Calculations on an m-HfO2 (001) slab in vacuum (P21/c, 6 cation layers) (2×1 cell, bare, doped with 2 In for Hf and 1 O vacancy per 53 Å² cell, dopants in the outermost cation layer) with r²SCAN+rVV10 (remark: this method missed its lab check) yield a segregation energy from the film's middle (negative if favorable) of -1.054 eV per In.
Calculations on an unsupported (101) nanosheet comprising 6 cationic layers of t-ZrO2 (P42/nmc) (indexed on a 3.6 × 3.6 × 5.2 Å cell, bare, doped with 2 In for Zr and 1 O vacancy per 45 Å² cell, dopants in the outermost cation layer) with r²SCAN+rVV10 (remark: this method missed its lab check; the doped film is only metastable with the dopants in the middle; includes a rearrangement of a face with the dopants in the middle) yield a segregation energy from the film's middle (negative if favorable) of -0.578 eV per In.
With r²SCAN on r²SCAN+rVV10 geometries, we obtain for a polar o-phase (Pca21) Hf0.5Zr0.5O2 (001) film with 6 layers of metal ions and vacuum on both sides (polar axis c, Hf and Zr in alternate planes, 1×2 cell, with 2 × (OH⁻ added on the positive face and H⁺ added on the negative face), doped with 2 In for Hf and 1 O vacancy per 53 Å² cell, dopants in the outermost cation layer at the polarization's negative face) (remark: the same calculation in r2SCAN+rVV10 missed its lab check; includes a lasting rearrangement of the host; includes a rearrangement of a face with the dopants in the middle) a segregation energy from the film's middle (negative if favorable) of -0.390 eV per In.